{"formula": "BN", "sg": "F-43m", "case": "interstitial C", "xc": "r²SCAN", "Q_Bader(C), q = +2 [e]": 0.36, "Q_Bader(C), q = +1 [e]": -0.17, "Q_Bader(C), q = 0 [e]": -0.46, "Q_Bader(C), q = -1 [e]": -0.93, "Q_Bader(C), q = -2 [e]": -1.50}